Calculated properties

compound	symmetry	case	theory	shear modulus G [GPa]	E [GPa]	measured
Cu₂ZrCl₆	P3̄	-	r2SCAN	6	16	-
MoB₂ (molybdenum diboride)	P6₃/mmc	no spin	r2SCAN	236	558	MoB2 (phase not stated): Young's modulus = 569 GPa
Tc₂Al₃	P3̄m1	-	r2SCAN	45	124	-
Pr₅Fe₂B₆	R3̄m	-	PBE	58	140	-
CaZnSn	P6₃mc	-	r2SCAN+rVV10	44	104	-
ThCr2Si2-type BaRh₂As₂	I4/mmm	-	r2SCAN	41	106	-
Sr₂Ag₂C₁₂Se₃	P1	-	r2SCAN+rVV10	54	135	-
CsTaO3	C2/m	-	r2SCAN	27	71	-
Sm₃FeO₆	Cmc2₁	-	r2SCAN+U	60	157	-
matlockite (lead chlorofluoride)	P4/nmm	-	r2SCAN	21	56	-
β-tellurium trioxide	-	-	r2SCAN+rVV10	117	265	-
Ca2Ni2GaSi3	Amm2	-	r2SCAN	57	141	-
Rb₂CeO₃	C2/m	-	r2SCAN+rVV10	30	78	-
MoNi	P2₁/m	no spin	r2SCAN	89.4	240	-
GdMg₇	R3̄m	-	PBE	15	39	-
Tm₄Ag₇In₅	P4̄3m	-	PBE	22.2	61	-
RbAuTe	Pmma	-	r2SCAN+rVV10	10	25	-
ThCuAl	P6̄2m	-	r2SCAN	38	100	-
Zr₃Rh	I4̄2m	-	r2SCAN	17	50	-
GaBN₂	I4̄2d	-	PBE	182	440	-
TlTaSe₃	Pnma	-	r2SCAN+rVV10	17	44	-
BaInGa	P6₃mc	-	r2SCAN	23	56	-
Pd₇TlB	F4̄3m	-	r2SCAN	41	113	-
BaMg₂F₆	P4/mmm	-	r2SCAN	29	77	-